Computed values

In experiments on CsN3 (I4/mcm), the formation enthalpy is -2.4 kcal/mol (298 K). According to DFT-r2SCAN, CsN3 (caesium azide) in R-3m, #166 has a ΔHf of -0.17 eV atom⁻¹.
According to r²SCAN+rVV10, Pb2GeCl6 in P2_12_12_1, #19 has a ΔHf of -1.28 eV atom⁻¹.
As measured, Ta2O5 (β) has a formation enthalpy of -489 kcal/mol, or -3.029 eV/atom (powder, 298.15 K, combustion bomb calorimetry). According to DFT-HSE06, Ta2O5 in I-4 has a ΔHf of -2.94 eV atom⁻¹.
According to DFT-HSE06, alpha-Y2TiO5 has a ΔHf of -3.60 eV atom⁻¹.
According to r²SCAN+rVV10, Na2Al4O7 (sodium aluminum oxide) in P-31m, #162 has a ΔHf of -3.00 eV atom⁻¹.
According to DFT-r2SCAN, WSb2O6 in Pc, #7 has a ΔHf of -1.83 eV atom⁻¹.
According to DFT-r2SCAN, Zr3V2Si3C in P63/mcm has a ΔHf of -0.86 eV atom⁻¹.
At the r²SCAN+rVV10 level, Y3AlBr3 (yttrium aluminum bromide) in Pm-3m, #221 shows a ΔHf of -1.36 eV atom⁻¹.
According to DFT-r2SCAN, the Zr-Ni-Zn compound ZrNi2Zn in Fm-3m, #225 has a ΔHf of -0.39 eV atom⁻¹.
At the DFT-r2SCAN level, V2H in C222 shows a ΔHf of -0.19 eV atom⁻¹.
According to r²SCAN+rVV10, Cu4HgTe4 (copper mercury telluride) in Immm, #71 has a ΔHf of -0.04 eV atom⁻¹.
According to DFT-HSE06, Hf2N2S in P-3m1, #164 has a ΔHf of -1.86 eV atom⁻¹.
At the DFT-r2SCAN level, Li4Sr3Mg13P4 (lithium strontium magnesium phosphide) in P4/nmm, #129 shows a ΔHf of -0.50 eV atom⁻¹.
According to r²SCAN+rVV10, BaSbI in P4/nmm, #129 has a ΔHf of -1.52 eV atom⁻¹.
At the r²SCAN+rVV10 level, HgSnF6 (mercury tin fluoride) in R-3, #148 shows a ΔHf of -2.33 eV atom⁻¹.
At the r²SCAN+rVV10 level, olivine-type Ca2GeS4 shows a ΔHf of -1.61 eV atom⁻¹.
At the DFT-r2SCAN level, Y4Pb2SnSi in Amm2 shows a ΔHf of -0.72 eV atom⁻¹.
According to DFT-r2SCAN, CsZn4SnAs2 (cesium zinc tin arsenide) in P-6m2, #187 has a ΔHf of -0.27 eV atom⁻¹.
In the lab, Na2S2O7 (P-1) shows a formation enthalpy of -1925.1 kJ/mol (298 K). At the DFT-r2SCAN level, Na2S2O7 (disodium disulfate) in P-1, #2 shows a ΔHf of -1.75 eV atom⁻¹.
According to DFT-r2SCAN, CsGaSiTe4 in I-4 has a ΔHf of -0.58 eV atom⁻¹.
According to DFT-HSE06, Ga4SbAs2P in I-42m has a ΔHf of -0.39 eV atom⁻¹.
At the DFT-r2SCAN level, PtBeGe (platinum beryllium germanide) in C222_1, #20 shows a ΔHf of -0.36 eV atom⁻¹.
At the DFT-r2SCAN level, hexagonal perovskite cesium magnesium trichloride shows a ΔHf of -2.27 eV atom⁻¹.
According to DFT-r2SCAN, the Tc-Rh compound TcRh5 in P-6m2, #187 has a ΔHf of -0.04 eV atom⁻¹.
At the DFT-PBEsol level, the Y-Pd-Be compound YPd2Be4 in I4/mmm, #139 shows a ΔHf of -0.39 eV atom⁻¹.
At the DFT-HSE06 level, CuGaSi2As4 in I-4, #82 shows a ΔHf of -0.21 eV atom⁻¹.
According to r²SCAN+rVV10, SrLaHg2As3 (strontium lanthanum mercury arsenide) in P2_1/m, #11 has a ΔHf of -0.88 eV atom⁻¹.
At the DFT-PBEsol level, HfBH in R-3m, #166 shows a ΔHf of -0.83 eV atom⁻¹.
At the DFT-r2SCAN level, Sr3GeN in Pm-3m shows a ΔHf of -0.66 eV atom⁻¹.
At the DFT-r2SCAN level, Tb3Mg5Ni4H16 in R3 shows a ΔHf of -0.37 eV atom⁻¹.
At the DFT-PBEsol level, KTh2N3 (potassium thorium nitride) in Immm, #71 shows a ΔHf of -1.21 eV atom⁻¹.
According to r²SCAN+rVV10, the K-Na-Li-Bi compound KNa4LiBi2 in R-3m, #166 has a ΔHf of -0.48 eV atom⁻¹.